First-principles data

Compound	Symmetry	Case	Theory	Remark	γ_surf [J m⁻²]
FrTl2Cl3	I4/mmm	(100) surface, 9.4 Å film	mBEEF	doubtful: it includes the strain energy of another functional's geometry	0.2
TiMo11	Cmmm, orthorhombic	(010) surface plane, t_film = 13.2 Å	hybrid DFT (HSE06)	doubtful: it includes the strain energy of another functional's geometry	3.2
ScO	R-3m, rhombohedral	(11-20) surface plane, t_film = 13.1 Å	DFT (r2SCAN)	-	1.2
Co4PtAl5	P4/mmm, tetragonal	(110) surface plane, t_film = 5.9 Å	PET-OMat-S (machine-learned potential)	-	1.9
SmPt2Ge2	P4/nmm, tetragonal	(100) surface plane, t_film = 4.3 Å	PBEsol+SOC	-	1.1
V4InAlC2	P-6m2, hexagonal	(11-20) surface plane, t_film = 7.3 Å	HSEsol	doubtful: it includes the strain energy of another functional's geometry	2.8
MgPbSSe	P-6m2, hexagonal	(11-20) surface plane, t_film = 8.0 Å	SCAN+rVV10	doubtful: it includes the strain energy of another functional's geometry	0.4
MnPt3	P63/mmc, hexagonal	(0001) surface plane, t_film = 11.2 Å	DFT-PBEsol	-	1.9
Sr2Pt4Si3	I-4m2	(100) surface, 4.1 Å film	hybrid DFT (HSE06)	doubtful: it includes the strain energy of another functional's geometry	1.1
Sc2Se2Te	Immm, orthorhombic	(100) surface plane, t_film = 3.9 Å	HSEsol	doubtful: it includes the strain energy of another functional's geometry	0.7
stannite-type Cu2CdSiTe4	-	(100) surface plane, t_film = 15.2 Å	DFT (LDA)	doubtful: it includes the strain energy of another functional's geometry	0.8
MgPdAu6	I4/mmm	(100) surface, 10.0 Å film	DFT (r2SCAN)	-	1.2
γ-CuTi-type TiAg	-	(101) surface plane, t_film = 13.5 Å	EAM (force field)	-	1.3
MgAu2AgAl2	P-3m1, trigonal	(10-10) surface plane, t_film = 11.6 Å	N12	-	1.3
CaLa2Zn	Immm	(001) surface, 6.1 Å film	hybrid DFT (HSE06)	doubtful: it includes the strain energy of another functional's geometry	1.0
LaTa2Fe3	P4/mmm, tetragonal	(110) surface plane, t_film = 6.4 Å	DFT-PBEsol	-	2.0